Simulation summary

DFT-PBEsol predicts that a neutral V(Ti) center in TiTaSi₄ (titanium tantalum silicide) [Amm2, orthorhombic] (supercell size: 30 atoms) has a density of states N(E) averaged over approximately E_F ± 0.4 eV of 0.324 states/eV per atom. optB88-vdW predicts that a Ga(Si) center (site 5 of 5) in Si₅C₃Ge₂ [Cm, monoclinic] (10% Ga-doped) has a density of states N(E) averaged over approximately E_F ± 0.4 eV of 0.115 states/eV per atom. DFT-r2SCAN gives an O(N) center (site 1 of 3) in Hf₃Zr₂N₅ (hafnium zirconium nitride) [R3̄m, rhombohedral] (20% O-doped) a density of states N(E) averaged over approximately E_F ± 0.4 eV of 0.323 states/eV per atom. DFT-PBE gives a W(Ta) center in ScTaMo₄ intermetallic [F4̄3m, cubic] (on 1 of 4 sublattice sites) a density of states N(E) averaged over approximately E_F ± 0.4 eV of 0.574 states/eV per atom. DFT-PBE gives a Sb(Sn) center (next to 1 Si and 3 Sn) in Sn₂GeSi [R3m, rhombohedral] (on 1 of 14 sublattice sites) a density of states N(E) averaged over approximately E_F ± 0.4 eV of 0.223 states/eV per atom. DFT-PBEsol gives a neutral Ge(Si) center (site 1 of 2) in SnGe₅Si₂ [P3m1, trigonal] (supercell size: 32 atoms) a density of states N(E) averaged over approximately E_F ± 0.4 eV of 0.096 states/eV per atom. rev-vdW-DF2 predicts that BiAs [C2/m] has a density of states N(E) averaged over approximately E_F ± 0.4 eV of 0.231 states/eV per atom. DFT-PBEsol predicts that a neutral Fe vacancy in LaFe4P12 [Im-3] (34-atom cell) has a density of states N(E) averaged over approximately E_F ± 0.4 eV of 0.221 states/eV per atom. DFT-PBEsol gives BaTi₂As₂O [P4/mmm, tetragonal] a density of states N(E) averaged over approximately E_F ± 0.4 eV of 0.601 states/eV per atom. DFT-r2SCAN gives Z phase (NbCrN) a density of states N(E) averaged over approximately E_F ± 0.4 eV of 0.360 states/eV per atom. DFT-PBEsol predicts that a neutral V(Ca) center in C15 CaAl₂ (supercell size: 24 atoms) has a density of states N(E) averaged over approximately E_F ± 0.4 eV of 0.540 states/eV per atom. DFT-PBE gives NbWS₃Te [P3m1, trigonal] (ε_biaxial = +0.8%, strain plane (0001) in the ordered-cell basis) (remark: doubtful) a density of states N(E) averaged over approximately E_F ± 0.4 eV of 0.421 states/eV per atom.